Calculations on cubic GaMn4Nb in #216 with r2SCAN yield a lightness (L*) of 83, an a* coordinate in CIELAB color space of 1, a colour coordinate b* of 4 and a C* of 4. Calculations on orthorhombic Ni5Hf3 in #63 with r2SCAN yield a lightness (L*) of 81, an a* coordinate in CIELAB color space of -1, a colour coordinate b* of 3 and a C* of 3.